{"compound": "PtTe₂", "system": "Pt-site Bi in a sheet, 1-in-12 replacement", "method": "PBEsol", "calculated widest gap in the density of states around EF [eV]": 0.602, "calculated E_LUMO − E_HOMO [eV]": 0.053}